{"compound": "La2Co2Sn", "space_group": "Cmmm", "method": "hybrid DFT (HSE06)", "theoretical band-gap energy [eV]": 0.00}